First-principles data

ωB97M-V//ωB97X-D3(BJ) predicts that the gas-phase ion-pair formation e⁻ + SiMe2(OSiMe3) → SiMe(OSiMe3)⁺ + CH3⁻ + e⁻ (remark: not checked against measurements) has an E_th (thermochemical, 0 K) of 9.69 eV. r²SCAN-D4//ωB97X-D3(BJ) gives the gas-phase dissociative electron attachment e⁻ + GaMe2(NCO) → GaMe(NCO) + CH3⁻ (remark: not checked against measurements) an E_th (thermochemical, 0 K) of 3.08 eV.